DFT results

orthorhombic cerium telluride (CeTe) (Cmcm, no. 63)
functional: PBE
density: 7.13 g/cm³
energy above competing phases: 133 meV/atom
cohesive energy: 4.64 eV/atom
states at Fermi level: 2.97 per eV per atom

tetragonal ThNI (P4/nmm, no. 129)
functional: HSE06
calculated band gap: 3.76 eV

orthorhombic YbOCl (Pmmn, no. 59)
functional: r²SCAN+rVV10
calculated least direct gap: 0.43 eV

orthorhombic strontium nickel oxide (Sr2Ni2O5) (Ima2, no. 46)
functional: r2SCAN
density: 5.33 g/cm³
energy above competing phases: 77 meV/atom
cohesive energy: 4.95 eV/atom
states at Fermi level: 0.34 per eV per atom

rhombohedral yttrium platinum chloride (YPtCl7) (R3, no. 146)
functional: r²SCAN+rVV10
energy of formation: -1.51 eV/atom

tetragonal VO(PO4) (P4/n, no. 85)
functional: r²SCAN+rVV10
energy of formation: -2.46 eV/atom
expt.: VO(PO4) (phase not stated): formation enthalpy -1658.5 kJ/mol (298 K)

monoclinic CdZnPN3 (P2_1, no. 4)
functional: HSEsol
calculated band gap: 3.07 eV

Ni2ZnAl (Fm-3m)
functional: r2SCAN
shear modulus: 52 GPa
Young's modulus: 141 GPa

Ba2CoF6 (I4/mmm)
functional: r2SCAN
largest atomic moment: 2.53 μB
magnetisation: 0.00 T
lead of parallel spins over the best other order: -58 meV per magnetic atom

tetragonal strontium manganese chromium oxide (Sr2MnCrO6) (I4/mmm, no. 139)
functional: r²SCAN+U
density: 5.68 g/cm³

tetragonal strontium cobalt iron oxide (Sr5Co2Fe2O11) (I4/mmm, no. 139)
functional: r²SCAN+U
net moment: 0.00 μB/atom

alpha-ZrNI (Pmmn, no. 59)
functional: r²SCANh
net moment: 0.00 μB/atom

fluorite NpO2
functional: r2SCAN
Debye mean of the sound speeds: 2.72 km/s
highest sound speed in any direction: 5.95 km/s
lowest sound speed in any direction: 1.95 km/s
acoustic impedance of a polycrystal: 58.4 MRayl
least lattice thermal conductivity at 300 K by Cahill's model: 0.90 W/(m K)

pyrochlore Eu2Pt2O7
functional: r²SCAN+rVV10
remark: the magnetic order is undecided
net moment: 1.09 μB/atom

orthorhombic rubidium silver vanadium selenide (Rb2AgVSe4) (Fddd, no. 70)
functional: r²SCAN+rVV10
density: 4.45 g/cm³
cohesive energy: 3.58 eV/atom

hexagonal lithium iron carbide (Li2FeC) (P6/mmm, no. 191)
functional: r2SCAN
net moment: 0.00 μB/atom